Computed values

PET-OMat-S (machine-learned potential) predicts that Ca2Fe2Pb2C (C2/m) has a volume of 20.9 Å³/atom. DFT-r2SCAN gives VSn2 (Fddd) a formation energy of -0.02 eV/atom. DFT-HSE06 gives Ge2TeSe6 (C2/m) ((010)-plane biaxial strain: +0.8%) a density of states within about 0.2 eV of the Fermi level of 0.069 states/eV per atom. DFT-HSE06 gives Cd4Hg2SeTe5 (Cm) (at 2 GPa) a calculated smallest direct gap of 0.962 eV.